MeNH2 adsorbed on bare CoSi2(111), ending in a Si-Co-Si trilayer, molecularly adsorbed at 0.91 per nm²; vdW-DF2; length of the shortest adsorbate-to-surface N-Si bond 2.05 Å
the Σ33 (118)[1-10] symmetric tilt grain boundary in bcc Nb; PBEsol (remark: not checked against measurements); interfacial work of separation 4.36 J/m²
cubic indium phosphide [F-43m, no. 216], vacancy-assisted diffusion of substitutional germanium on indium sites, path: the lowest for long-range travel, charge -2; HSE06 (remark: the same calculation in r2SCAN missed its lab check); migration volume ΔV_m = ∂E_m/∂P -1.3 Å^3; strain derivative of the migration barrier for biaxial strain in the (001) plane (tensile positive), minimum over orientations -54 meV/%; highest slope of migration energy vs. tensile biaxial strain in the (001) plane among hop orientations 124 meV/%; min. dE_m/dε over orientations (uniaxial stress ∥ [110], tensile ε > 0) -31 meV/%; largest (most positive) strain coefficient of the migration energy among orientations, under uniaxial tension along [110] 67 meV/%
Si(100)(2×1) with H–Si–Si–H dimers after taking up 2.5 × 10¹⁴ HCl/cm², recoil ejection of SiHCl2 from the surface, 1.18 nm² cell, 0 K, one simulation of a 4.356 eV kick along the outward normal to the whole SiHCl2 unit, which is anchored by 1 Si-Si bond and whose Si sits 1.08 Å below the top atom; r2SCAN molecular dynamics; restoring force on SiHCl2 at 18.39 fs 1.91 eV/Å; restoring force on SiHCl2 at 38.19 fs 2.03 eV/Å; restoring force on SiHCl2 at 62.39 fs 1.84 eV/Å; restoring force on SiHCl2 at 95.39 fs 1.68 eV/Å; restoring force on SiHCl2 at 152.59 fs 0.59 eV/Å
CoO(EtCp) adsorbed on Co(0001); rev-vdW-DF2 (remark: this method missed its lab check); formation energy ΔE_f with respect to solid cobalt and gaseous CH4, H2O and H2 5.70 eV
rock-salt magnesium oxide, substitutional manganese on the magnesium site, lowest-energy structure taken separately for each charge; r2SCAN (remark: not checked against measurements); defect relaxation volume for q = 0 3.6 Å^3
first intermediate in the aqueous cleavage of the Si-Si bond of SiH2(OH)-SiH3 (a cluster model of silicon) by F⁻, 3 further explicit waters, etchant at 1 mol/L, associative path; at this point: adduct; ωB97M-V/SMD//B3LYP-D4; Si-Si Wiberg bond order (bond to the leaving group) 0.94; IAO atomic charge at the Si centre 0.91 e; leaving-silicon IAO charge 0.29 e; WBI(Si–F, new bond) 0.34
dissociation of adsorbed SiO into adsorbed O and Si on Mo(110); rev-vdW-DF2 (remark: this method missed its lab check); activation barrier relative to the adsorbed reactant 0.08 eV; transition-state energy referenced to the vapor-phase reactant -3.26 eV
gas-phase reaction PEt → P + Et; ωB97M(2)//PBE0-D3(BJ); bond dissociation energy at 298 K (as an enthalpy) 252.9 kJ/mol
silicon carbide [F-43m, no. 216], hexagonal stacking inclusion, four layers thick, on (111), for the pair of bounding faces; LDA on r2SCAN geometries; potential energy offset for electrons across the fault, cation-face side minus anion-face side 0.489 eV
a-GaZnO (Ga:Zn = 1:2), Ga atom (neighbours O at 1.85, 1.86 and 1.90 Å; nearest metal Zn at 2.85 Å; 3.9 Å from the defect) with the most spin in its sphere at an O vacancy holding one H (charge 0; as H on metal; the missing O was bonded to 4 Zn; nearest metals Zn at 1.7 Å, Zn at 2.0 Å, Zn at 2.3 Å, Zn at 2.7 Å and Zn at 3.2 Å); LAK on r2SCAN geometries (remark: not checked against measurements; a learned potential made the glass; it may ionize in a larger cell; the isotropic part lacks core polarization; this form is never the stable one in HSE06); isotropic component of the ⁶⁹Ga hyperfine coupling tensor 2907 MHz; ⁶⁹Ga principal HFCC (smallest in magnitude) 2827 MHz; ⁶⁹Ga hyperfine coupling A_yy (intermediate-magnitude principal value) 2829 MHz; ⁶⁹Ga hyperfine tensor eigenvalue of greatest magnitude 3066 MHz
a-TiO2 with a surface OH coverage of 4.1 per nm², reaction MoCl5 → MoCl4* + Cl* (with one of the surface's O pulled off it and onto the Mo), 1.46 nm² supercell, gas pressure 10 Pa; transition-state theory on rev-vdW-DF2//r2SCAN+rVV10 (remark: this method missed its lab check on sticking probabilities; a higher saddle may lie on the way; includes a surface proton's move; one patch of a glass that a learned potential made; other bonds change too); Arrhenius E_a of the reaction from the adsorbed state at 250 °C 0.11 eV; log10 of the rate constant from the adsorbed state in s⁻¹ at 250 °C 11.7; lg(r_f / s⁻¹) per site, reverse reaction excluded, T = 250 °C 4.1
gaseous PtF⁺, triplet, cation of: platinum monofluoride; r2SCAN-D4//ωB97X-D3(BJ) (remark: the singlet is spin-contaminated, so the true gap may differ much; a ground state's spin is unsure); E_el(S = 0) − E_el(S = 1) 0.11 eV
gas-phase reaction InH2(OSiMe3) → InH + SiMe3(OH); transition-state theory on ωB97M-V//PBE0-D3(BJ) (remark: not checked against measurements); log10 of the high-pressure-limit rate constant in s⁻¹ at 200 °C -7.8; log10 of the high-pressure-limit rate constant in s⁻¹ at 300 °C -4.0; log10 of the high-pressure-limit rate constant in s⁻¹ at 400 °C -1.4
non-crystalline CaMgSi2O6, reaction Si-O + H2O → Si-OH + H-O of one molecule with one Si-O bond, one scissile bond of 1.91 Å chosen for a low-energy product, 5 O around the attacked Si, 2 Si and 1 Mg around the leaving O at 93° and 138° to the scissile bond; r2SCAN on r2SCAN+rVV10 geometries (remark: barely checked against measurements; a learned potential made the glass; other bonds change too; probably about 0.2 eV too low, to judge by coupled cluster on molecules; the search is unsure in glasses with a metal; the highest of 2 saddles); transition-state energy relative to the gas-phase molecule and pristine glass 0.57 eV
aqueous cleavage of the Si-O bond of SiH2(SiH3)-OH (a cluster model of silicon) by HF2⁻, 3 additional explicit H₂O, etchant at 1 mol L⁻¹, associative reaction path; DLPNO-CCSD(T)/CBS//B3LYP-D4 plus ωB97M-V/SMD solvation (remark: this method missed its lab check); ΔG of the reactant complex vs. separated reactants (25 °C) 20.8 kJ/mol; relative Gibbs energy of TS1 (Si-F formation, 25 °C, separated reactants taken as zero) 62.0 kJ/mol; Gibbs energy of the addition intermediate at 25 °C measured from the isolated reactants 36.1 kJ/mol; free energy at 25 °C of the transition state TS2 for Si–O cleavage with 2-fold H transfer relative to the reactants at infinite separation 53.5 kJ/mol; G_rel of the product complex (25 °C, reference: infinitely separated reactants) -3.6 kJ/mol
inward diffusion of H at the Ru/Si-terminated CsCl-type RuSi(110) surface, the most weakly bound atom of an adsorbed layer of 9.6 H atoms/nm² (7 per cell), with the others left on the surface, from its most stable site on the surface to that up to 2.15 Å deep, no tunneling; rev-vdW-DF2 + harmonic transition-state theory (remark: not checked against measurements); log10 k (k in s⁻¹) at 200 °C -1.1; log10 k (k in s⁻¹) at 300 °C 1.3; log10 k (k in s⁻¹) at 400 °C 3.1
alpha-germanium telluride [R3m, no. 160], oxygen interstitial; DD-RSH-CAM + a hydrogenic model with r2SCAN's band mass (remark: a lower state may be missing; spin-orbit coupling matters here, and is left out; this method missed its lab check); acceptor ionization energy (0/−1) 0.00 eV; E_c − ε(0/−1) 0.55 eV; ε(−1/−2) − E_v 0.00 eV; E_c − ε(−1/−2) 0.55 eV
HfCl4 adsorbed on fluorinated monoclinic HfO2(001), with 7.6 bridging F per nm², coverage 0.95 per nm², intact; ωB97M-V//r2SCAN+rVV10 (remark: not checked against measurements; one of several forms of this termination; the surface is metastable, as it has a lower form); E_slab+ads − E_slab − E_ads,free -2.69 eV
cubic indium arsenide [F-43m, no. 216], substitutional titanium on the indium site; r2SCAN+rVV10 with HSE06 band edges + a hydrogenic model with r2SCAN's band mass (remark: spin-orbit coupling matters here, and is left out; less sure for a partly filled d or f shell; this method missed its lab check); ε(+1/0) − E_v 0.42 eV; donor ionization energy (+1/0) 0.00 eV
near-interfacial V_O in an amorphous SiO2/InGaZnO4 bilayer, both layers amorphous, d = 0.3 Å from interface 1 into a-SiO2, first shell 1 In / 1 Si / 1 Zn; HSE06 (remark: one site in one model; this method missed its lab check); Fermi-contact term A_iso for Si-29, atom of highest spin density, q = +1 -465.1 MHz
free-standing 1T-PtS2 monolayer with H at the S site; HSE06 (remark: a hybrid suits the metal reservoir poorly; not checked against measurements); E_f (q = 0) relative to H2 gas and α-S 1.98 eV
In-Ga-Zn oxide (amorphous, 2:1:2 metal atomic ratio), O atom (bonded to 2 In and 1 Ga; 2.67 Å from the defect) at interstitial H (charge +1; as a hydroxyl; nearest metals In at 2.6 Å, In at 2.7 Å, Zn at 2.7 Å, Zn at 2.8 Å and Zn at 3.0 Å); r2SCAN (remark: such values missed their lab check; a learned potential made the glass); C_Q (e²qQ/h) of ¹⁷O 5.79 MHz; quadrupolar asymmetry parameter η_Q 0.11
Si–N bond cleavage in the silicon nitride cluster model Si(NHSiH3)3-NH2 by two HF molecules in aqueous solution, reactants plus 3 explicit H2O, preformed etchant complex conc. 1 M, associative mechanism; ωB97M-V/C-PCM//B3LYP-D4 (remark: this method missed its lab check; the change with temperature is unreliable; ωB97M-V's Si-N barriers are far below those from measured etch rates); log10 of the reaction rate per bond in 1/s from the Eyring equation at 80 °C with the preassociated etchant complex at 1 M 7.0